{"compound": "L12 TiPt3", "system": "Ni on the Pt site, on 1 of 24 sublattice sites", "method": "MACE-MPA-0 (machine-learned potential)", "substitution energy E_sub [eV]": 0.4}
{"compound": "ZnSiPAs", "space_group": "Cc", "method": "DFT-r2SCAN", "a-axis length [Å]": 7.762, "b-axis lattice constant [Å]": 7.763, "cell parameter along the c axis [Å]": 6.574, "density [g/cm^3]": 4.117, "average nearest-neighbour interatomic distance [Å]": 2.308, "interaxial angle β in the conventional cell [degrees]": 125.7}